| Formula | Symmetry | System | Functional | Density of states within about 0.4 eV of the Fermi level [states/eV per atom] |
|---|---|---|---|---|
| In₇As₅Sb₂ | C2/m, #12 | S dopant on a Sb site, 1 of 4 replaced | DFT-HSE06 | 0.374 |